{"compound": "F2Sr2Te", "space_group": "I4/mmm, #139", "system": "H in an interstitial position (H_i)", "method": "r2SCAN with HSE06 band edges", "unpaired electron count at charge +1": 0.00, "unpaired electron count at charge 0": 1, "unpaired electron count at charge -1": 0.00}
{"compound": "Mg2N3Nb", "space_group": "C2/c, #15", "system": "Al on the Mg site (AlMg), in the growth that favours it most", "method": "r2SCAN with HSE06 band edges", "remark": "further charges may be stable", "charge-state +1 formation energy (EF at the VB maximum) [eV]": -0.92, "charge-state 0 formation energy (EF at the VB maximum) [eV]": 1.37}
{"compound": "Ta3S5", "space_group": "P1", "system": "(100) surface, ending in Ta over S, S, TaS, S and TaS", "method": "r2SCAN meta-GGA", "WF [eV]": 4.58}
{"compound": "diamond-cubic Ge", "system": "K substitutional (KGe)", "method": "r2SCAN with HSE06 band edges", "remark": "further charges may be stable", "(1-/0) CTL above the VBM [eV]": 0.01, "(1-/0) CTL below the CBM [eV]": 0.75, "(2-/1-) CTL above the VBM [eV]": 0.68, "(2-/1-) CTL below the CBM [eV]": 0.08}
{"compound": "CdHg2S2Se(110) surface", "space_group": "Cmc2_1, #36", "system": "terminated by HgCdSeS over Hg2S2, from the bulk band edges", "method": "HSE06 hybrid DFT", "conduction band minimum below the vacuum level [eV]": 5.25}
{"compound": "AgCaPd4(110) surface", "space_group": "F-43m, #216", "system": "terminated by 2 Pd over CaPd2Ag", "method": "r2SCAN meta-GGA", "WF [eV]": 4.36}
{"compound": "Ba4PdTaO8", "space_group": "Cmmm", "system": "(010) surface, ending in 2 O over 2 Ba, from the bulk band edges", "method": "r2SCAN meta-GGA", "ionisation energy [eV]": 2.55}
{"compound": "α-MnMoO4-type CrO4V(010) surface", "system": "terminated by 2 O (out of 6 O) over Cr, a half layer of V, 4 O (out of 6 O) and Cr2V2O4, from the bulk band edges", "method": "HSE06 hybrid DFT", "ionisation energy [eV]": 7.73}
{"compound": "Ag2GeHgS2Te2", "space_group": "C2, #5", "system": "Ni on the Ge site (NiGe), in the growth that favours it most", "method": "r2SCAN+rVV10 with HSE06 band edges", "remark": "further charges may be stable", "defect formation energy at mid-gap [eV]": 1.18}
{"compound": "Na2Se2", "space_group": "P63/mmc", "system": "neutral Na vacancy, site 2c at 1/3 2/3 0.25, Na-rich", "method": "r2SCAN+rVV10", "formation energy before geometry optimization [eV]": 2.79}
{"compound": "w-AlN(11-20) surface", "system": "terminated by AlN over AlN, from the bulk band edges", "experiment": "AlN (wurtzite, P63mc): electron affinity = 1.9 eV (298 K)", "method": "HSE06 hybrid DFT", "conduction band minimum below the vacuum level [eV]": 1.06}
{"compound": "wurtzite GaN", "space_group": "P63mc", "system": "Sb on Ga's site", "method": "r2SCAN with HSE06 band edges", "remark": "further charges may be stable", "unpaired electron count at charge +2": 0.00, "unpaired electron count at charge +1": 1, "unpaired electron count at charge 0": 0.00}